corundum (Al$_2$O$_3$), Tc$_{Al}$ defect, charge -1, spin 1/2, about C3 symmetry, nucleus: Al with 6 O at 1.84 to 2.02 Å, 2.76 Å from the atom with the most spin, mean of 3 alike | HSE06 hybrid DFT (remark: the isotropic part lacks core polarization) | a$_{iso}$(²⁷Al): 1.41 MHz | ²⁷Al anisotropic hyperfine constant b (A∥ = a + 2b): 0.68 MHz
wurtzite AlN, (V$_{N}$–Ca$_{Al}$) defect complex, charge -1, spin 1/2, about C1 symmetry, nucleus: Al with 3 N at 1.88 to 1.94 Å, 3.17 Å from the atom with the most spin | PBEsol on HSE06 geometries (remark: the isotropic part lacks core polarization) | a$_{iso}$(²⁷Al): 111 MHz | ²⁷Al anisotropic hyperfine constant b (A∥ = a + 2b): 10.2 MHz